Computed values

NaCl-type sodium bromide was studied in HSE06@PBE, where its calculated minimum direct energy gap equals 5.168 eV. Experimentally, it has a band gap of 7.5 eV (NaCl structure).
Within DFT-LDA, PbGeO₂ (#8) (under 2 GPa) is found to have a calculated minimum direct energy gap of 1.384 eV.
Within hybrid DFT (HSE06), MgZn₃S₂Se₂ (#156) (-2.25% uniaxial deformation along [0001], cell otherwise fixed) is found to have a calculated minimum direct energy gap of 2.709 eV.
Within PBE+D3(BJ), Ga₇AlP₃As₅ (#8) (+3% uniaxial deformation along [001], cell otherwise fixed) is found to have a calculated minimum direct energy gap of 0.506 eV.